Simulation summary

Q: What does GGA-PBEsol give for an O$_{i}^{0}$ center in monoclinic Sr$_{2}$CrNbO$_{6}$ (strontium chromium niobium oxide) [C2/m, No. 12] (30-atom host supercell) (remark: not the ground state)?
A: The net spin magnetization integrated over the cell is 9 μ_B and the max. atomic spin moment m$_{s}$ is 2.331 μ_B.

Q: What does r²SCAN give for a neutral Ir vacancy in Sc2IrCu [P4/mmm] (32-atom cell)?
A: The mean density of states in a window of roughly ±0.4 eV centred on E$_{F}$ is 0.600 states/eV per atom.

Task: estimate the HSE result for a Mn$_{As}^{0}$ center (site 2 of 2) in tetragonal MnHfAs$_{2}$O$_{8}$ [I$\bar{4}$m2, No. 119] (36-atom host supercell) (remark: not the ground state).
Answer: theoretical energy of the lowest unoccupied state relative to the highest occupied state 1.494 eV, net spin magnetization integrated over the cell 17 μ_B and max. atomic spin moment m$_{s}$ 4.479 μ_B

Q: What does GGA-PBEsol give for the (11$\bar{2}$0) surface of trigonal BaCa$_{2}$Br$_{6}$ (barium calcium bromide) [P$\bar{3}$1m, No. 162] (d$_{slab}$ = 11.0 Å)?
A: The theoretical lowest direct bandgap is 4.413 eV.

Q: What does GGA-PBEsol give for orthorhombic V-Fe-Pt compound VFe$_{2}$Pt$_{6}$ [Fmmm, No. 69] (remark: doubtful)?
A: The heat of formation is -0.35 eV per atom.

Task: estimate the r²SCAN+SOC result for a tetragonal LaRhPdSbAs(100) slab [P4/nmm, No. 129] (d$_{slab}$ = 4.5 Å).
Answer: theoretical band-gap energy 0.00 eV

Q: What does r²SCAN give for the (001) surface of cubic NaReF$_{6}$ (sodium rhenium fluoride) [Fm$\bar{3}$m, No. 225] (d$_{slab}$ = 8.4 Å)?
A: The surface energy is 0.09 J/m2.

Q: What does GGA-PBEsol give for monoclinic MnZn$_{2}$O$_{3}$ (manganese zinc oxide) [Cc, No. 9] (remark: doubtful: it relaxed to a cell whose proportions differ from the given one's by over 8%)?
A: The max. atomic spin moment m$_{s}$ is 3.863 μ_B.

Q: What does vdW-DF-cx give for a Pd$_{Pt}$ center in orthorhombic RhPt$_{2}$ZnO$_{6}$ (rhodium platinum zinc oxide) [Cmmm, No. 65] (1/6 substitution) (remark: doubtful: it includes the strain energy of another functional's geometry)?
A: The substitutional energy is 0.25 eV.

Task: estimate the r²SCAN result for tetragonal Mo-Ni compound MoNi$_{8}$ [I4/mmm, No. 139] (remark: doubtful: it includes the strain energy of another functional's geometry).
Answer: heat of formation 0.00 eV per atom

Task: estimate the r²SCAN result for Nb substituting for Ti in TiSi2 [C2/c] (1 in 10).
Answer: mean density of states in a window of roughly ±0.4 eV centred on E$_{F}$ 0.287 states/eV per atom

Task: estimate the LDA result for the (010) surface of monoclinic Sc$_{3}$Co$_{2}$Si$_{4}$ (scandium cobalt silicide) [C2/m, No. 12] (d$_{slab}$ = 7.8 Å).
Answer: mean density of states in a window of roughly ±0.2 eV centred on E$_{F}$ 0.916 states/eV per atom